DFT (PBEsol) gives anatase-type TiO$_{2}$ ((112) film at -0.5% biaxial strain, space group C2/c, the ideal anatase cell's axes a ≤ b) (remark: the same calculation in PBEsol on the r2SCAN+rVV10 structure missed its lab check) an optical dielectric constant along the a axis of 6.86, an ε$_{∞}$ (E ∥ b) of 6.86 and an optical permittivity ε$_{∞}$ along c of 6.27.